* P42/nmc-phase HfO$_2$ with 6.25% Y and 3.12% Si cation substitution, compensated by vacancies on 1.56% of the O sites, stress-free, one quasi-random Hf29Y2SiO63 cell: HSE06 (remark: not checked against measurements; the tetragonal cell is distorted, and is tetragonal only on average) shortest edge length of the pseudo-cubic unit cell 5.083 Å, length of the middle pseudocubic axis 5.105 Å, longest pseudocubic lattice parameter 5.158 Å
* O-deficient t-ZrO$_2$ (P42/nmc) with 3.12% of O sites vacant and uncompensated, clamped to the polar phase's (001) plane at -2% biaxial strain, in its own lowest orientation, Zr32O62 cell: r²SCAN+rVV10 (remark: not checked against measurements) shortest edge length of the pseudo-cubic unit cell 4.962 Å, length of the middle pseudocubic axis 5.114 Å, longest pseudocubic lattice parameter 5.163 Å